{"formula": "monoclinic Pt3AgZn6", "sg": "P2_1/m, No. 11", "xc": "DFT (r2SCAN)", "partial DOS of Pt 5d states at EF per eV and Pt atom": 0.24, "partial DOS of Ag 4d states at EF per eV and Ag atom": 0.054, "partial DOS of Zn 3d states at EF per eV and Zn atom": 0.007}
{"formula": "monoclinic Na2B2Se7", "sg": "C2/c, No. 15", "xc": "DFT (r2SCAN)", "stiffness coefficient c11 [GPa]": 47.8, "stiffness coefficient c12 [GPa]": 11.4, "stiffness coefficient c13 [GPa]": 19.4, "stiffness coefficient c22 [GPa]": 30.5, "stiffness coefficient c23 [GPa]": 11.2, "stiffness coefficient c33 [GPa]": 39.4}
{"formula": "monoclinic LaRuZn", "sg": "P2_1/c, No. 14", "xc": "DFT (r2SCAN)", "product of resistivity and electron mean free path along the least favourable axis [×10⁻¹⁶ Ω m²]": 39.6}
{"formula": "Cs3GaS3", "sg": "C2/m", "xc": "r²SCAN+rVV10", "electric field gradient Vzz at Ga [×10²¹ V/m²]": 6.05, "gallium electric field gradient (EFG) asymmetry parameter": 0.52, "Ga NQCC (absolute value) [MHz]": 25.0, "highest NQR transition frequency for Ga [MHz]": 13.1}